Formula, Space group, System, Theory, Remark, Result
amorphous oxide with a metal composition of In:Ga:Zn = 1:2:1, -, "O atom (bonded to 1 In, 1 Ga and 2 Zn; 3.32 Å from the defect) at interstitial H (charge +1; as a hydroxyl; nearest metals Ga at 2.5 Å, Ga at 2.5 Å, Zn at 2.9 Å, In at 3.0 Å and In at 3.9 Å)", r2SCAN, "not checked against measurements; a learned potential made the glass; without the cell's charged background, about 0.2 eV higher per unit of positive charge; with the core hole its sign may differ", initial-state O 1s binding-energy shift (relative to its element's mean in the defect-free film) 0.47 eV; initial-state O 1s binding-energy shift (relative to the same atom without the defect) 0.36 eV
reaction N2H4* → 2 NH2* on Ru(10-15) precovered with 2.4 Me-amd per nm², -, "1.69 nm² cell, Me-amd: N,N'-dimethylacetamidinate", RPBE//rev-vdW-DF2, not checked against measurements, reaction energy (each species adsorbed separately) -1.50 eV
"hydroxylated α-cristobalite SiO2(101) (single silanols, 4.9 OH/nm²)", -, "band of the Si-O stretch of OH bonded to Si (mixed with the motion of the slab's own bonds; 3 modes per cell) at the reacting site before the step O-HfBr3* + H2O → O-HfBr2(OH)* + HBr (earlier: HfBr4 binds at O-H and loses Br as HBr), 1.6 nm² cell", PBEsol, "not checked against measurements; rough, from few k-points", "infrared intensity (per cell, summed over both in-plane directions) 260 km/mol"
gas-phase dissociative electron attachment e⁻ + Nb(OEt)2 → Nb(OEt)⁻ + OEt, -, -, CCSD(T)//ωB97X-D3(BJ), not checked against measurements; a structure keeps a stray imaginary mode, thermochemical threshold energy at 0 K 4.55 eV
amorphous oxide with a metal composition of In:Ga:Zn = 3:1:1, -, "O atom (bonded to 1 In and 2 Ga; 3.13 Å from the defect) at an O vacancy holding two H (charge +2; as one H on metal and a hydroxyl; the missing O was bonded to 1 In and 2 Ga; nearest metals Ga at 1.9 Å, Ga at 2.2 Å, In at 2.8 Å, In at 3.4 Å and In at 3.5 Å)", r2SCAN, such values missed their lab check; a learned potential made the glass, quadrupole coupling C_Q of ¹⁷O 5.60 MHz; field-gradient asymmetry η 0.50
tetragonal Ru2Al3, I4/mmm, "free-standing [100] NW (diameter 0.75 nm), 10 atoms per repeat, as Al6Ru4, 300 K, current along the wire", PBEsol + non-self-consistent spin-orbit coupling on rescaled r2SCAN geometries, "not checked against measurements; functionals differ widely on its moments; run without spin, though it may be magnetic", ballistic conductance (Fermi level shifted by -0.2 eV) 5.01 G₀; ballistic conductance (Fermi level shifted by -0.1 eV) 4.97 G₀; ballistic conductance (Fermi level shifted by +0.1 eV) 6.04 G₀; ballistic conductance (Fermi level shifted by +0.2 eV) 5.89 G₀
hydroxyl-covered monoclinic HfO2(001) with 7.6 bridged OH groups per nm², -, "band of the O-H stretch of hydrogen-bonded OH bonded to two Hf (the highest in wavenumber of 3 such; one mode per cell) at the reacting site before the step O-H* + (O)2HfCl2* → (O)3HfCl* + HCl (earlier: HfCl4 binds at O-H and loses Cl as HCl, then the grafted group loses Cl as HCl to another O-H; one surface proton had also moved), 1.1 nm² cell", PBEsol, not checked against measurements, "infrared intensity (per cell, field normal to the surface) 0.5 km/mol"
tetragonal SrTiO3, -, "Na_Sr-Na_Sr complex, charge -1, spin 1/2, about C1 symmetry, nucleus: Sr with 12 O at 2.59 to 2.93 Å, 2.79 Å from the atom with the most spin", PBEsol on HSE06 geometries, this charge is never the stable one; some of the distortion may be the host's own; the isotropic part lacks core polarization, isotropic ⁸⁷Sr hyperfine coupling a 1.81 MHz; axial ⁸⁷Sr hyperfine coupling b (A∥ = a + 2b) -0.07 MHz
antipolar o-Hf0.5Zr0.5O2 (Pbca) with 12.5% Ga cation substitution compensated by 3.12% vacancies on the O sublattice, -, "clamped to the polar phase's (111) plane at -2% biaxial strain, in its own lowest orientation, one quasi-random Hf14Zr14Ga4O62 cell", r2SCAN+rVV10, not checked against measurements; the monoclinic phase is strongly distorted, energy relative to the monoclinic film 13.8 meV per formula unit
amorphous ZnSnO3, -, one H2O molecule, r2SCAN on r2SCAN+rVV10 geometries, "not checked against measurements; a learned potential made the glass; for the intact gas, which may also react with the glass; may be too low, as a cell with no path isn't counted", "barrier to permeation (highest point of the easiest path through the glass, relative to the free gas, median from one cell) 2.82 eV"
a bilayer of PtSSe (S-Pt-Se from the bottom) on HfS2 in AbC AcB stacking, -, "sites lettered from the bottom, anions in capitals, strained to a common lattice", optB86b-vdW, not checked against measurements; sensitive to the choice of valence shells, interlayer spacing between the facing atomic planes 2.942 Å
anatase TiO2, -, "Co_Ti, charge +2, spin 3/2, about C1 symmetry, nucleus: Co with 6 O at 1.76 to 1.93 Å, part of the defect and with the most spin", DD-PBE0 on HSE06 geometries, "a lower, rearranged state exists", net spin on the atom (in its Voronoi cell) 1.020 electrons